Computed values

water molecule taken up intact or as two OH groups by amorphous InGaZnO4 formed by cooling at 270 kelvin per picosecond, mean over near-void sites | r2SCAN (remark: a learned potential made the glass; not checked against measurements, and a related check on crystals missed) | energy of the dissociated state (two OH groups) relative to the molecular state -0.65 eV